Calculations on dissolved Cu in TaN [P-6m2] (rich limits set by the pure elements or spontaneous vacancies, ignoring other compounds) with RPBE on r²SCAN geometries (remark: the same calculation in r2SCAN missed its lab check; may not be converged with the cell's size; this route is in doubt) yield an equilibrium activation energy for diffusion by the N vacancy mechanism, relative to its most stable site (Ta-rich limit) of 6.77 eV and an equilibrium activation energy for diffusion by the N vacancy mechanism, relative to its most stable site (N-rich limit) of 12.44 eV.
Calculations on Ru in solid solution in ZrN [Fm$\bar{3}$m, cubic] (chemical potentials bounded by the elemental phases or spontaneous vacancy formation, competing compounds not considered) with RPBE on r²SCAN geometries (remark: the same calculation in r2SCAN missed its lab check) yield an equilibrium activation energy for diffusion by the N vacancy mechanism, relative to its most stable site (Zr-rich limit) of 2.81 eV and an equilibrium activation energy for diffusion by the N vacancy mechanism, relative to its most stable site (N-rich limit) of 8.24 eV.
Calculations on Al in solid solution in NbN [P$\bar{6}$m2, hexagonal] (chemical potentials bounded by the elemental phases or spontaneous vacancy formation, competing compounds not considered) with optB86b-vdW on r²SCAN geometries (remark: the same calculation in r2SCAN missed its lab check; this route is in doubt) yield an equilibrium activation energy for diffusion by the N vacancy mechanism, relative to its most stable site (Nb-rich limit) of 8.18 eV and an equilibrium activation energy for diffusion by the N vacancy mechanism, relative to its most stable site (N-rich limit) of 16.19 eV.
With RPBE on r²SCAN geometries, we obtain for dissolved Ni in TiN [Fm-3m] (rich limits set by the pure elements or spontaneous vacancies, ignoring other compounds) (remark: the same calculation in r2SCAN missed its lab check) an equilibrium activation energy for diffusion by the N vacancy mechanism, relative to its most stable site (Ti-rich limit) of 2.42 eV and an equilibrium activation energy for diffusion by the N vacancy mechanism, relative to its most stable site (N-rich limit) of 6.90 eV.